Simulation summary

1. In<sub>3</sub>VO<sub>6</sub> in #206: DFT-r2SCAN formation energy per atom -2.01 eV per atom
2. Sc2GeTe4 in R-3m: vdW-DF-cx formation energy per atom -0.86 eV per atom